DFT-PBEsol predicts that VO (R-3m) (started as C2/m) has a formation energy of -1.77 eV/atom. Measurements on VO (face-centred cubic, Fm-3m) find a formation enthalpy of -431.8 kJ/mol (298 K). DFT-PBEsol gives Ge5SSe3Te (R3m) (at 2 GPa) a lattice constant a of 3.910 Å, a lattice constant c of 48.46 Å, a density of 5.900 g/cm³, a mean distance to the nearest neighbour of 2.676 Å, a shortest distance from S to its first shell of neighbours of 2.585 Å and a longest distance from S to its first shell of neighbours of 2.808 Å.